formula & system & theory & remark & result \\
\hline
Pca2_1 ZrO2(001) ferroelectric capacitor with Si-terminated CoSi2(001) electrodes under short-circuit boundary conditions & 8 cation planes in the film, lattice mismatch taken up by straining the CaF2-type CoSi2, sharp-interface monodomain model, polarization relative to the cubic fluorite parent & PBEsol with a finer k-mesh on r2SCAN+rVV10 geometries & the same calculation in r2SCAN+rVV10 missed its lab check; includes any change in the interface's bonding & change in the electron barrier on polarization switching (pointing away from the electrode minus toward it) -0.08 eV \\
polar Pca2_1 Hf0.5Zr0.5O2(001) slab between the (110) faces of two tungsten electrodes shorted together & 8 cation planes thick, ordered alloy, bcc W strained to fit the film, abrupt single-domain model, polarization counted from cubic fluorite, with Ta in place of all the outermost cations and 1/2 O added for each outermost cation at its top interface, at the bottom electrode & TASK on r2SCAN+rVV10 geometries & the same calculation in r2SCAN+rVV10 missed its lab check; includes any change in the interface's bonding & change in the electron barrier on polarization switching (pointing away from the electrode minus toward it) -0.59 eV \\
ferroelectric Pca2_1 Hf0.5Zr0.5O2(001) film sandwiched between Ta-terminated TaN(111) electrodes under short-circuit conditions & 8 cation planes thick, ordered alloy, rock-salt TaN strained to fit the film, abrupt single-domain model, polarization counted from cubic fluorite, with 1 O removed for each outermost cation at its top interface, at the bottom electrode & LDA on r2SCAN+rVV10 geometries & the same calculation in r2SCAN+rVV10 missed its lab check; an electrode reconstructed; includes any change in the interface's bonding & change in the electron barrier on polarization switching (pointing away from the electrode minus toward it) -0.84 eV \\
a shorted capacitor of wurtzite ZnO (0001) between V-ended VN(111) electrodes & 8 cation planes thick, rock-salt VN strained to fit the film, single domain & LDA on r2SCAN+rVV10 geometries & the same calculation in r2SCAN+rVV10 missed its lab check; an electrode reconstructed; an interface reacted; carriers spilled into the film in r2SCAN+rVV10, so barriers and fields reflect a pinned band edge, not the interface; includes any change in the interface's bonding & change in the electron barrier on polarization switching (pointing away from the electrode minus toward it) -0.95 eV \\
a shorted capacitor of wurtzite Al0.67Sc0.33N (0001) on Pt(111) and under W-ended WN(0001) & 8 cation planes thick, ordered alloy with zigzag chains of the rarer cation, fcc Pt and NiAs-type WN strained to fit the film, abrupt single-domain model, at the bottom electrode & PBEsol on r2SCAN+rVV10 geometries & the same calculation in r2SCAN+rVV10 missed its lab check; includes any change in the interface's bonding & change in the electron barrier on polarization switching (pointing away from the electrode minus toward it) -0.41 eV \\
ferroelectric Pca2_1 Hf0.5Zr0.5O2(001) film sandwiched between Ti-terminated TiN(111) electrodes under short-circuit conditions & 8 cation planes thick, ordered alloy, rock-salt TiN strained to fit the film, abrupt single-domain model, polarization counted from cubic fluorite, with Zr in place of all the outermost cations at its top interface, at the bottom electrode & LDA on r2SCAN+rVV10 geometries & the same calculation in r2SCAN+rVV10 missed its lab check; a band edge may be pinned at the Fermi level; electrons in the film probably pin an interface's barrier; includes any change in the interface's bonding & change in the electron barrier on polarization switching (pointing away from the electrode minus toward it) 0.38 eV \\
polar Pca2_1 ZrO2(111) slab between the (0001) faces of two ruthenium electrodes shorted together & 6 cation planes thick, hcp Ru strained to fit the film, abrupt single-domain model, polarization counted from cubic fluorite, with 1/2 O removed and 1/2 N added for each outermost cation at its top interface, at the top electrode & RPBE on r2SCAN+rVV10 geometries & the same calculation in r2SCAN+rVV10 missed its lab check; includes any change in the interface's bonding & change in the electron barrier on polarization switching (pointing away from the electrode minus toward it) 0.07 eV \\
ferroelectric Pca2_1 ZrO2(001) film sandwiched between Ti-terminated TiN(111) electrodes under short-circuit conditions & 8 cation planes thick, rock-salt TiN strained to fit the film, abrupt single-domain model, polarization counted from cubic fluorite, with 1/2 O removed and 1/2 N added for each outermost cation at its top interface, at the bottom electrode & RPBE on r2SCAN+rVV10 geometries & the same calculation in r2SCAN+rVV10 missed its lab check; a band edge is near the Fermi level in r2SCAN+rVV10, so carriers may spill into the film; electrons in the film probably pin an interface's barrier; includes any change in the interface's bonding & change in the electron barrier on polarization switching (pointing away from the electrode minus toward it) 0.54 eV \\
polar Pca2_1 ZrO2(001) slab between the (110) faces of two tungsten electrodes shorted together & 8 cation planes thick, bcc W strained to fit the film, abrupt single-domain model, polarization counted from cubic fluorite, with 1/2 O removed and 1/2 N added for each outermost cation at its top interface, at the top electrode & TASK on r2SCAN+rVV10 geometries & the same calculation in r2SCAN+rVV10 missed its lab check; includes any change in the interface's bonding & change in the electron barrier on polarization switching (pointing away from the electrode minus toward it) 0.14 eV \\
ferroelectric Pca2_1 HfO2(001) film sandwiched between Ti-terminated TiN(111) electrodes under short-circuit conditions & 8 cation planes thick, rock-salt TiN strained to fit the film, abrupt single-domain model, polarization counted from cubic fluorite, with 1/2 O added and 1/2 H added for each outermost cation at its top interface, at the bottom electrode & PBEsol on r2SCAN+rVV10 geometries & the same calculation in r2SCAN+rVV10 missed its lab check; includes any change in the interface's bonding & change in the electron barrier on polarization switching (pointing away from the electrode minus toward it) -0.17 eV \\
wurtzite-type ZnO(0001) capacitor with N-terminated TiN(111) electrodes at zero bias & 8-cation-layer monodomain film, rock-salt TiN electrodes strained to match it & RPBE on r2SCAN+rVV10 geometries & the same calculation in r2SCAN+rVV10 missed its lab check; an electrode reconstructed; an interface reacted; a band edge may be pinned at the Fermi level; includes any change in the interface's bonding & change in the electron barrier on polarization switching (pointing away from the electrode minus toward it) 0.31 eV \\
Pca21 ZrO2(001) capacitor with VO2-terminated SrVO3(001) electrodes under short-circuit boundary conditions & 8 cation monolayers, strained cubic perovskite SrVO3 fitted to the film, sharp single-domain model, polarization zero in cubic fluorite & r2SCAN+rVV10 & this method missed its lab check; the electrode is strained by up to 6.3%; an electrode reconstructed; sensitive to spin; includes any change in the interface's bonding & change in the electron barrier on polarization switching (pointing away from the electrode minus toward it) -1.38 eV; effective screening length -0.084 Å \\